## Sr2Sb2O4BrCl (Pm, no. 6), superlattice period 1 + 1
DFT (r2SCAN) results
electron effective mass: 1.01 mₑ

## intermetallic LiNbFeSn (F-43m, no. 216)
HLE16 results
electron effective mass: 0.36 mₑ

## CsRbCu2SSe (Amm2, no. 38), superlattice period 1 + 1
DFT (r2SCAN) results
electron effective mass: 0.40 mₑ

## CsKCAs2 (Cm, no. 8), superlattice period 3 + 3
r2SCAN+D3(BJ) results
remark: doubtful
electron effective mass: 1.31 mₑ

## Ag2SiTeSe2 (Cmc2_1, no. 36)
DFT (r2SCAN) results
electron effective mass: 0.13 mₑ

## Cu2C2N2SeS (P3m1), 1 + 1 superlattice
DFT (r2SCAN) results
remark: doubtful
electron effective mass: 1.02 mₑ

## K6OSeS (P-3m1, no. 164), superlattice period 2 + 2
DFT (r2SCAN) results
electron effective mass: 0.36 mₑ

## K2InGaS4 (C2), 1 + 1 superlattice
DFT (PBEsol) results
electron effective mass: 0.37 mₑ